| Crystal | Space group | Case | Method | Remark | Result |
|---|---|---|---|---|---|
| Sr₂Pb₃ | P4/mbm, no. 127 | - | r2SCAN | - | superconducting gap Δ 0.32 meV; relative spread of the superconducting gap 31 %; London penetration depth λL 67 nm; coherence length 240 nm; electronic heat capacity coefficient renormalised by electron-phonon coupling 10 mJ/(K² mol of formula units); D(EF) including both spins 0.49 per eV per atom |
| CoTaTe₂ | P3m1, no. 156 | at 300 K | r2SCAN+rVV10 | - | cutoff frequency for 50% of the phonon heat transport in 100 nm grains 64 cm-1; cutoff frequency for 90% of the phonon heat transport in 100 nm grains 101 cm-1 |
| Sr2InAlO5 | Cmc21 | - | r2SCAN | - | static relative permittivity 11.2 |
| trirutile CuTa₂O₆ | - | - | r2SCAN | has imaginary modes | largest imaginary phonon frequency -256 cm-1; max. phonon frequency 911 cm-1 |